First-principles data

formula & space group & system & theory & electron affinity (EA) [eV] \\
\hline
Al1 Ga1 Se4 Sr1(101) surface & P4/nbm, no. 125 & t_film = 7.2 Å & HSE06 & 3.37 \\
Ga3NP2 & I-4m2 & (100) surface, 5.5 Å film & PBEsol+D3(BJ) & 4.80 \\
In$_{3}$Al$_{2}$AsSb$_{4}$(100) surface & C2 & 5.0 Å film & PBEsol & 3.90 \\
AgCd$_{2}$GaO$_{4}$(100) surface & I-42m & 5.1 Å film & LDA & 5.75 \\
AlBiSe & P2$_{1}$/m & 2D form, 2 layers & optB88-vdW & 3.64 \\
CdHg$_{2}$STe$_{2}$(100) surface & Imm2 & 11.2 Å film & r2SCAN & 4.56 \\
CsMoO$_{3}$(110) surface & P2$_{1}$/m & 8.0 Å film & r²SCAN+rVV10 & 2.18 \\
KCuTe(11-20) surface & P6$_{3}$/mmc & 11.0 Å film & r2SCAN & 2.33 \\